the (010) B4PAs2Sb surface (space group Cm, No. 8) (6.8 Å thick film) was studied in HSE06 hybrid DFT, where its electron affinity (EA) equals 4.53 eV.
Within HSE06 hybrid DFT, AuCaF4 (space group I4/mcm, No. 140) (remark: doubtful: the average over energy may be far from the value at the Fermi level itself, and can even change the other way) is found to have an electronic DOS in a window of about ±0.4 eV centered on the Fermi energy of 0.416 states/eV per atom.
Within r2SCAN+rVV10, MgCa2S3 (space group P-3m1, No. 164) is found to have an electron band mass of 0.44 mₑ.
Within DFT (PBEsol), a Br substitutional on Se (3-fold site) in AgSe3I (space group Pmna, No. 53) (on 1 of 24 sublattice sites) (remark: doubtful) is found to have a total spin magnetic moment of the cell of 0.333 μB and a maximum spin magnetic moment on a single atom of 0.104 μB.
the (100) ZnNiRhHf surface (space group I-4m2, No. 119) (6.0 Å thick film) was studied in AM05, where its theoretical energy gap equals 0.00 eV.
A neutral missing Si atom in Cu3Y2Si (space group Fmmm, No. 69) (periodic cell with 36 atoms) was studied in r2SCAN+SOC, where its electronic DOS in a window of about ±0.4 eV centered on the Fermi energy equals 0.585 states/eV per atom.
Within HSE06 hybrid DFT, the (100) In2ZnLaMg surface (space group I-4m2, No. 119) (4.5 Å thick film) is found to have an electronic DOS in a window of about ±0.2 eV centered on the Fermi energy of 0.401 states/eV per atom.
Co3Mn (space group P-6m2, No. 187) was studied in DFT (PBEsol) (remark: doubtful; without LO-TO splitting), where its maximum zone-center phonon frequency (no LO-TO splitting) equals 307 1/cm.